Formula; Symmetry; Case; Functional; Substitutional energy [eV]
Bi2STeCl2; P3m1; O substituting for Cl (site 1 of 2), 1 in 8; SevenNet-l3i5+D3(BJ) (machine-learned potential); 0.25
Cu3 Nb1 Se1 Te3; No. 160; Se-site Cl (ClSe), 1 in every 4 substituted; SevenNet-l3i5 (machine-learned potential); 0.19
O4 Pb3; No. 55; Pb-site Ca (CaPb) (site 2 of 2), 1 in every 12 substituted; r²SCAN; -3.59
1T-TiS2; No. 164; Ti-site Fe (FeTi), 1 in every 9 substituted; r²SCAN+rVV10; 4.08